Simulation summary

ZrNbW<sub>4</sub>Cr<sub>2</sub>N<sub>4</sub> [I4mm, tetragonal], uniaxially strained by +2.4% along [001]
functional: DFT (PBEsol)
mean density of states in a window of roughly ±0.4 eV centred on E<sub>F</sub>: 0.366 states/eV per atom
axial stress under uniaxial loading (tensile positive): 10.28 GPa